DFT results

## F-transfer step from adsorbed SiH2F2 to the Mo(321) surface, SiH2F2* → SiH2F* + F*
rev-vdW-DF2 results
remark: this method missed its lab check; it probably has a faster way to split; further bonds break past the saddle
activation energy from the adsorbed reactant: 0.34 eV
transition-state energy relative to the gas-phase reactant: -1.67 eV

## tetragonal P4mm BaTiO3(001) slab between two TiN(001) contacts held at the same potential, 17 cation planes thick, ending in TiO2, rock-salt TiN strained to fit the film, abrupt single-domain model
PBEsol with a finer k-mesh on r2SCAN+rVV10 geometries results
remark: the same calculation in r2SCAN+rVV10 missed its lab check; the electrode is strained by up to 6.1%; carriers spilled into the film in r2SCAN+rVV10, so barriers and fields reflect a pinned band edge, not the interface; includes any change in the interface's bonding
switching-induced shift of the electron injection barrier (P away from minus toward the electrode): 0.22 eV

## monoclinic ZrO2 (P21/c), Cl on O's site, charge +2, spin 1/2, on the O site with 3 Zr at a mean 2.09 Å, about C1 symmetry, nucleus: Zr with 6 O at 2.02 to 2.33 Å and 1 Cl at 2.45 Å, 2.33 Å from the atom with the most spin
HSE06 results
remark: this charge is never the stable one; the isotropic part is numerically unsure by about 3 MHz; the isotropic part lacks core polarization
a_iso(⁹¹Zr): 6.59 MHz

## polar orthorhombic (Pca21) Hf0.5Zr0.5O2 with Ga on 12.5% of the cation sites and Nb on 12.5% of the cation sites, stress-free, one quasi-random Hf12Zr12Ga4Nb4O64 cell, single domain, axis 1 the long one and 3 along the polarization as counted from fluorite
r2SCAN results
remark: not checked against measurements; the polar phase is strongly distorted
C44: 65 GPa
C55: 28 GPa
C66: 72 GPa

## amorphous HfO2 film surface with an areal OH density of 6.7/nm², reaction O-H* + HfCl4 → O-HfCl3* + HCl at a full inhibitor layer of butylamine (bound by BuNH2 + OH* → C4H10N* + H2O; 4.2 per nm²), cell footprint 1.19 nm²
optB88-vdW//r2SCAN+rVV10 results
remark: not checked against measurements; from a constrained structure, not a true saddle; one patch of a glass that a learned potential made; the top may be a constrained point on the way into the layer
apparent barrier (transition state vs. separated reactants): -0.32 eV
shift of the transition-state energy by the inhibitor, inhibited less uninhibited surface, each at its best site: 1.17 eV

## amorphous SiO2 film surface with an areal OH density of 4.1/nm², reaction [C6H4N3]* + HfCp(NMe2)3 → NMe2* + [C6H4N3]Hf(C5H5)(NMe2)2 (HfCp(NMe2)3 = (cyclopentadienyl)tris(dimethylamido)hafnium) at a full inhibitor layer of benzotriazole (bound by benzotriazole + OH* → C6H4N3* + H2O; 2.1 per nm²), less one molecule per cell,, cell footprint 1.45 nm²
optB88-vdW//r2SCAN+rVV10 results
remark: not checked against measurements; one patch of a glass that a learned potential made; the reference layer relaxed to a lower form; the slab has a lower form
reaction energy with the products still adsorbed, referenced to the separated reactants: -1.60 eV
reaction energy between isolated reactants and isolated products: -0.28 eV

## bare TiN(100), C atom (bonded to O and Co, and to Ti of the surface) of intact adsorbed CoCp(CO)2, coverage 0.86 per nm²
RPBE ΔSCF on r2SCAN+rVV10 geometries results
remark: its lab check passed, but had no case like this; partly dissociated, with a bond stretched by over 18%
EB(C 1s) (EF = 0, calibrated to one experimental line): 285.79 eV

## α-Al2O3 (R-3c), Cr on Al's site, net spin 3 μB at charge 0 and 4 μB at charge -1
r2SCAN results
offset ΔQ of the potential energy curve minima for charge states 0 and -1: 1.65 amu^½ Å
maximum atomic displacement between charge states 0 and -1: 0.15 Å

## splitting of a C6 chain into CCCCC and a single carbon atom (all adsorbed) on the silicon-terminated (111) face of CoSi2, chain-C6: a chain of bare carbon atoms
RPBE//rev-vdW-DF2 results
remark: not checked against measurements; the surface itself rearranges
reaction energy with each species adsorbed separately: 0.87 eV

## amorphous phase of In-Ga-Zn-O with 5:1:3 cation stoichiometry, In atom (neighbours O at 2.09, 2.22, 2.24, 2.30 and 2.45 Å; H at 1.79 Å; nearest metal In at 3.11 Å; 1.79 Å from the defect) at an O vacancy holding two H (charge 0; as two H on metals; the missing O was bonded to 3 In and 1 Zn; nearest metals In at 2.0 Å, In at 2.5 Å, Zn at 2.5 Å, In at 2.7 Å and In at 2.8 Å)
HSE06 ΔSCF on r2SCAN geometries results
remark: not checked against measurements; a learned potential made the glass; includes a lasting rearrangement of the glass
In 3d chemical shift in binding energy, referenced to the average of all In sites in the defect-free film: 0.03 eV

## reaction CH2NH2* → CH2NH* + H* on Si-terminated ZrSi2(021) (axes c < a < b)
rev-vdW-DF2 results
N-H separation at the saddle point for the dissociating bond: 1.56 Å
imaginary frequency of the transition state (magnitude, rigid slab): 1171 cm-1
q_Bader(ads) at the TS: -1.10 e
zero-point energy correction to the forward activation energy: -0.24 eV

## monoclinic HfO2(010) between TiN(001) electrodes with 7.5 more O per nm², O atom (bonded to 2 Ti at 1.73 to 2.19 Å and 1 Hf at 2.10 Å; 3.0 Å from the defect's centre; 2.1 Å into the monoclinic HfO2(010) from the electrode's outer plane) at Al on Hf's site (3.4 Å into the monoclinic HfO2(010) from the electrode's outer plane) in a stack
LAK ΔSCF on r2SCAN geometries results
remark: atoms' shifts narrowly missed their lab check; one small model of the interface; the shift's zero is unsure by a few tenths of an eV
O 1s binding energy minus its mean over atoms 3 to 5.5 Å from the metal in monoclinic HfO2(010) without the defect: -0.89 eV

## an adlayer of tmm on Ru(0001), 1.02 nm² cell, tmm: trimethylenemethane
rev-vdW-DF2 results
E_form per adsorbate (mean, 1.0 nm⁻², reference states CH4(g), H2(g)): 2.09 eV
E_form per adsorbate (mean, 2.0 nm⁻², reference states CH4(g), H2(g)): 2.26 eV
E_form per adsorbate (mean, 2.9 nm⁻², reference states CH4(g), H2(g)): 2.34 eV
E_form per adsorbate (mean, 3.9 nm⁻², reference states CH4(g), H2(g)): 2.57 eV

## amorphous InGaZnO4 of low density (4.75 g/cm³), Ga atom (neighbours O at 1.76, 1.84, 1.86 and 1.89 Å; nearest metal Ga at 2.81 Å), defect-free, quenched sample 5
HSE06 ΔSCF on r2SCAN geometries results
remark: not checked against measurements; a learned potential made the glass
Ga 2p chemical shift in binding energy, referenced to the average of all Ga sites in the defect-free film: -0.26 eV

## precursor complex for gas-phase conversion of WCl5 and C6H5OH into W(OC6H5)Cl4 and HCl, doublet; second reactant: a molecular model of a phenolic hydroxyl; surface modeled: an oxidised carbon mask, or a resist
PBE0-D3(BJ)//ωB97X-D3(BJ) results
remark: not checked against measurements; strong spin-orbit coupling is left out
enthalpy relative to the separated reactants at 298 K: -52.2 kJ mol⁻¹

## 4H-SiC (P63mc), Sn on C's site, 4H polytype, hexagonal (h) C site, neutral
PBEsol results
remark: from a small supercell, whose images affect the defect strongly
Sn–Si distance to the 3 nearest Si neighbors: 2.27 Å
k_stretch(Sn–Si) for the 3 nearest Si atoms: 17.9 eV/Å²
distance between Sn and its 4th closest Si neighbour: 2.29 Å
spring constant along the line from tin to the 4th closest silicon atom: 16.2 eV/Å²

## gas-phase reaction SiMe3(tBu) → SiMe3 + tBu
a collision-limit estimate on ωB97M-V//PBE0-D3(BJ) results
remark: not checked against measurements
maximum possible log10 k∞ at 200 °C, k∞ in s⁻¹: -18.3
maximum possible log10 k∞ at 300 °C, k∞ in s⁻¹: -11.5
maximum possible log10 k∞ at 400 °C, k∞ in s⁻¹: -6.8

## Si(001) 2×1 surface without co-adsorbates, reaction Br* + H* → HBr(g) (recombinative desorption) at the two atoms of one dimer (Si-Br and Si-H), cell cross-section 2.36 nm² parallel to the surface
RPBE//r2SCAN+rVV10 results
remark: r2SCAN+rVV10 missed its lab check on barriers; a lower path may exist; no saddle was found
activation energy: 2.36 eV

## gas-phase reaction WCl5 + H2O → WCl4(OH) + HCl
transition-state theory on r2SCAN-D4//PBE0-D3(BJ) results
remark: not checked against measurements; spin-orbit coupling is treated only roughly; the barrier from the reactants' complex may be much higher
lg(k′/s⁻¹) at 200 °C and 100 Pa coreactant partial pressure, pseudo-first-order: 2.4
lg(k′/s⁻¹) at 300 °C and 100 Pa coreactant partial pressure, pseudo-first-order: 2.5
lg(k′/s⁻¹) at 400 °C and 100 Pa coreactant partial pressure, pseudo-first-order: 2.6

## surface reaction cyclo[C(CH2CH3)CH2CH2CH2CH](ads) → cyclo[C(CH2CH3)CH2CH2CHCH](ads) + H(ads) on Ni(111)
harmonic transition-state theory on r2SCAN+rVV10//rev-vdW-DF2 results
remark: the same calculation in rev-vdW-DF2 missed its lab check on barriers
log10 of the forward rate constant in s⁻¹ at 200 °C: 9.9
log10 of the forward rate constant in s⁻¹ at 300 °C: 10.5
log10 of the forward rate constant in s⁻¹ at 400 °C: 10.9
log₁₀(k_−1/s⁻¹), reverse step, per site with θ = 1 for each reacting adsorbate, T = 300 °C: 7.7
common logarithm of the reaction probability per molecule striking the surface from the gas at 300 °C: 0.0

## C6* chain formation from the C6* ring on rhodium (211), chain-C6: a chain of bare carbon atoms, ring-C6: a ring of bare carbon atoms
harmonic transition-state theory on r2SCAN+rVV10//rev-vdW-DF2 results
remark: the same calculation in rev-vdW-DF2 missed its lab check on barriers; the slab's lower magnetic state isn't used
log10 of the forward rate constant in s⁻¹ at 200 °C: 6.4
log10 of the forward rate constant in s⁻¹ at 300 °C: 7.6
log10 of the forward rate constant in s⁻¹ at 400 °C: 8.5
log10 of the reverse rate constant in s⁻¹ at 300 °C: -7.9

## amorphous In-Zn oxide (In:Zn = 1:3), O atom (bonded to 4 Zn at 1.93 to 2.39 Å), defect-free, quenched sample 2
LAK on r2SCAN geometries results
remark: such values missed their lab check; a learned potential made the glass
oxygen-17 quadrupolar coupling C_Q: -1.18 MHz

## zinc-blende GeSi, Se_Ge, modeled as ordered, charge state q = +2
PBEsol results
remark: from a small supercell, whose images affect the defect strongly
onsite force constant Φii of the selenium atom along any direction: 6.7 eV/Å²

## the gas-phase ligand exchange Rh(CH2CHCH2)(CO)2 + SiH2Cl2 → RhCl(CO)2 + SiH2ClCH2CHCH2
PBE0-D3(BJ)//ωB97X-D3(BJ) results
remark: not checked against measurements
ΔHTS (298 K, singlet, step 2 of 2, vs. separated reactants): 87.1 kJ mol⁻¹